First-principles data

Crystal  System  Theory  Remark  Isotropic ²⁹Si hyperfine coupling a [MHz]  Axial ²⁹Si hyperfine coupling b (A∥ = a + 2b) [MHz]
silicon  Si_i-In_Si complex, charge 0, spin 1/2, about Cs symmetry, nucleus: Si with 4 Si at 2.35 to 2.40 Å, 2.73 Å from the atom with the most spin  r2SCAN on HSE06 geometries  probably depends on the cell's size; rough, as it's sensitive to the k-mesh; the isotropic part lacks core polarization  -3.56  0.72
4H-silicon carbide  O_i-Cl_C complex, 4H polytype, charge 0, spin 1/2, on the quasi-cubic site of C, about Cs symmetry, nucleus: Si with 4 C at 1.87 to 1.90 Å and 1 Si at 2.59 Å, 2.59 Å from the atom with the most spin, mean of 2 alike  hybrid DFT (HSE06)  rough, as it's sensitive to the k-mesh; the isotropic part lacks core polarization  -20.4  -1.64